First-principles data

Compound  Method  Remark  log₁₀(k1/s⁻¹), forward step, per site with θ = 1 for each adsorbed reactant, T = 200 °C  log₁₀(k1/s⁻¹), forward step, per site with θ = 1 for each adsorbed reactant, T = 300 °C  log₁₀(k1/s⁻¹), forward step, per site with θ = 1 for each adsorbed reactant, T = 400 °C  log10(k_rev/s⁻¹) at 300 °C, per site at unit coverages
Si2H6* + F* → SiH3SiH2* + HF* step on the (111) surface of Mo  harmonic transition-state theory on r2SCAN+rVV10//rev-vdW-DF2  the same calculation in rev-vdW-DF2 missed its lab check on barriers; the path may rise further; only an estimate, as no saddle converged; further bonds break past the saddle  12.6  12.5  12.5  10.7